First-principles data

Task: estimate the GGA-PBEsol result for Be2ZnHgS4 (P-42m).
Answer: atomic volume 17.8 Å^3/atom